Calculations on MoSn2 in P6_222, hexagonal (+1.6% equibiaxial strain in (0001), other strain components zero) with DFT (PBEsol) yield an energy relative to the unstrained structure of 8.988 meV per atom and a mean biaxial stress (tension positive) of 4.497 GPa.

With DFT-LDA, we obtain for BiSbS2I2 in Pmn21 (+0.5% uniaxial strain along [100]) an energy relative to the unstrained structure of 0.100 meV per atom and a uniaxial stress (+ tensile, − compressive) of 0.226 GPa.